First-principles data

| Compound | Space group | System | Functional | Remark | Work function [eV] |
|---|---|---|---|---|---|
| In2PdPt2SnY3 (010) | Amm2 | 13.3 Å film | optB88-vdW | - | 3.25 |
| CaLa2P (11-20) | R-3m | 8.0 Å film | vdW-DF-C09 | - | 1.90 |
| MnRuCoGa | F-43m | (110) surface, 4.1 Å film | r2SCAN meta-GGA | - | 4.14 |
| TaWS3Te | Cm | sheet, 2 layers | r²SCAN+D3(BJ) | doubtful | 5.81 |
| AuGa | - | (10-10) surface slab, about 10 Å thick | vdW-DF-cx | - | 4.16 |
| NSc2Zn (001) | Cmcm | 6.6 Å film | r²SCAN+D3(BJ) | - | 3.47 |
| TaRh3 | P63/mmc | (0001) surface, 13.3 Å film | r²SCAN+D3(BJ) | - | 4.98 |
| Fe2Pt2V | - | (001) surface slab, about 8 Å thick ({110} on the underlying tetragonal axes) | DFT-LDA | doubtful | 5.07 |
| AlMn5 (100) | Cmmm | 3.9 Å film | DFT (PBEsol) | doubtful | 5.03 |
| Ag2Si2Tb (100) | I4/mmm | 4.1 Å film | r2SCAN meta-GGA | - | 3.96 |
| RuTi2W (110) | P4/mmm | 6.5 Å film | optB88-vdW | - | 4.74 |
| Au2BiY2 (100) | P4/mbm | 3.9 Å film | optB88-vdW | - | 4.52 |